DFT results

At the hybrid DFT (HSE06) level, a stack of HfO2/SiO2 on Si(001) (interface 3, the second interface of SiO2 with HfO2) (remark: one small model of the interface; this method missed its lab check) shows a valence band offset (VBM of amorphous SiO2 less that of amorphous HfO2) of -0.64 eV and a conduction band offset (CBM of amorphous HfO2 less that of amorphous SiO2) of -1.28 eV.
According to PW6B95-D3(BJ)//ωB97X-D3(BJ), the product complex for the gas-phase protonolysis reaction Rh(CH2CHCH2)3 + HCl → Rh(CH2CHCH2)2Cl + CH3CHCH2 (singlet) (remark: not checked against measurements) has an enthalpy at 298 K relative to the separated reactants of -104.3 kJ/mol.
According to DFT (r2SCAN), HfO2 with the monoclinic P21/c structure, Y acceptors on 6.25% of the cation sublattice, O-site vacancies (1.56%) providing charge compensation (clamped to the polar phase's (001) plane at -1% biaxial strain, in its own lowest orientation, one quasi-random Hf30Y2O63 cell) (remark: not checked against measurements) has a mean static permittivity (at fixed strain) of 17.1, a static permittivity normal to the film (at fixed strain, with its long axis along the film's normal and its twofold axis in the film's plane) of 14.8, a mean optical permittivity of 4.51, a lowest principal static permittivity (at fixed strain) of 14.4, a middle principal static permittivity (at fixed strain) of 18.2 and a highest principal static permittivity (at fixed strain) of 18.6.
At the r2SCAN+rVV10 level, HexSH adsorbed on Si0.5Ge0.5(100)-(2×1), with one H on each dimer atom (coverage 0.82 per nm², intact) (remark: one random arrangement of the alloy) shows a shortest nonbonded distance from adsorbate H to surface H of 2.28 Å.
At the DFT (PBEsol) level, Sn impurity at the Sigma 11 (113) symmetric tilt boundary about [1-10] in fcc Rh (one solute atom per 0.84 nm²) (remark: the same calculation in r2SCAN missed its lab check) shows a segregation energy from a substitutional site in bulk Rh (negative if bound) (most stable site) of -0.32 eV.
At the ωB97M-V//ωB97X-D3(BJ) level, gaseous RuBr3 (name: ruthenium tribromide) shows an electronic energy of the sextet relative to the quartet of 0.31 eV and an electronic energy of the doublet relative to the quartet of 0.40 eV.
According to G0W0@r2SCAN + r2SCAN relaxation energies, substitutional Er in carbon (Fd-3m) (remark: not converged with the cell's size; the host's gap may be too narrow; not checked against measurements; 4f levels left out) has a transition level above valence band (+1/0) of 1.37 eV and a transition level above valence band (0/-1) of 2.69 eV.
At the transition-state theory on optB88-vdW//r2SCAN+rVV10 level, the reaction butanal → C4H7O* + H* (by C-H scission) on clean Mo(110) surface (1.12 nm² cell, gas at 10 Pa) (remark: r2SCAN+rVV10 missed its lab check on sticking probabilities; assumes that the H is carried off) shows a log10 of the net rate per site in s⁻¹, ignoring competing reactions (150 °C) of 4.5, a log10 of the net rate per site in s⁻¹, ignoring competing reactions (250 °C) of 4.4, a log10 of the net rate per site in s⁻¹, ignoring competing reactions (350 °C) of 4.4 and a log10 of the net rate per site in s⁻¹, ignoring competing reactions (450 °C) of 4.4.